Computed values

[PBEsol] TiVN (P4/nmm), (100) surface, 7.5 Å film: density of electronic states g(E) within roughly 0.2 eV on either side of the Fermi level = 0.772 states/eV per atom
[PBEsol+D3(BJ)+U] chalcopyrite cadmium tin arsenide: calculated band gap E_g = 0.0 eV [experiment: band gap 0.26 eV (chalcopyrite, 0 K)]